At the DFT (LDA) level, S substituting for N in InAl2NAs2 [Cm] (1 in 6) shows an electronic DOS in a window of about ±0.4 eV centered on the Fermi energy of 0.099 states/eV per atom.

According to DFT (LDA), Hf<sub>5</sub>PtZn<sub>4</sub> [P4/mmm, #123] has an electronic DOS in a window of about ±0.2 eV centered on the Fermi energy of 0.561 states/eV per atom.

According to DFT (r2SCAN), CaTa2NbO8 [Cm] has an average volume per atom of 14.4 A^3/atom.

At the DFT-PBEsol level, a (001) film of PdNi (~9 Å thick ({311} of the parent cubic lattice), outermost Pd replaced by Cu) shows a total magnetic moment per atom of 0.36 μ_B/atom.

At the PET-MAD-S 1.6 (machine-learned potential) level, ZrTi<sub>2</sub>Ir<sub>2</sub>RhIn<sub>3</sub> [Amm2, #38] shows a speed of sound (shear waves, polycrystal) of 2.204 km/s and a Debye temperature from elastic wave velocities of 283.4 K.

According to hybrid DFT (HSE06), Ti<sub>5</sub>In<sub>6</sub>(001) [Immm, #71] (slab thickness = 13.2 Å) has a work function φ of 3.91 eV.

According to optB88-vdW, Rh2PdZn3 [P4/mmm] has an electronic DOS in a window of about ±0.4 eV centered on the Fermi energy of 0.527 states/eV per atom.

At the DFT-PBEsol level, neutral He at an interstitial site in LaBSiO<sub>5</sub> [P3<sub>1</sub>, #144] (24-atom supercell, referenced to the pure elements) shows a formation energy of 0.92 eV.

According to HSE06+D3(BJ), a Br atom occupying a Se lattice site (site 1 of 9) in ordered HfSe<sub>1.8</sub>Te<sub>0.2</sub> [P3m1, #156] (1 out of 27) (remark: doubtful: it includes the strain energy of another functional's geometry) has a substitution energy E<sub>sub</sub> of 0.08 eV.

According to rev-vdW-DF2, CaAg<sub>2</sub>GeS<sub>4</sub>(100) [I222, #23] (slab thickness = 16.9 Å) (remark: doubtful: it includes the strain energy of another functional's geometry) has a surface formation energy of 0.40 J/m2.

According to hybrid DFT (HSE06), NiAg<sub>2</sub>Cu<sub>4</sub> [Cm, #8] has a heat of formation of 0.13 eV atom⁻¹.

According to DD-PBE0, a S atom occupying a Se lattice site in Sr<sub>3</sub>SeTe<sub>2</sub> [C2/m, #12] (1 out of 5) has a theoretical largest energy gap near the Fermi level of 2.740 eV and a theoretical E<sub>gap</sub> (HOMO-LUMO) of 2.740 eV.

At the hybrid DFT (HSE06) level, BaAu<sub>2</sub>SnSe<sub>4</sub> [I222, #23] shows a heat of formation of -0.82 eV atom⁻¹.

According to hybrid DFT (HSE06), YIr<sub>3</sub>(100) [C2/m, #12] (slab thickness = 12.9 Å) has a work function φ of 4.32 eV.

At the PBEsol+DMFT level, a Ta atom occupying a Nb lattice site in Nb<sub>2</sub>O<sub>3</sub> [C2/c, #15] (Ta doping level: 12.5%) shows a maximum long-time d-shell magnetic moment in the paramagnetic phase of 0.091 μB and a maximum instantaneous local moment of a d shell of 1.511 μB.

According to HSE12, CuInSn(101) [P4<sub>2</sub>/mmc, #131] (slab thickness = 14.6 Å) (remark: doubtful) has an electronic DOS in a window of about ±0.2 eV centered on the Fermi energy of 0.297 states/eV per atom.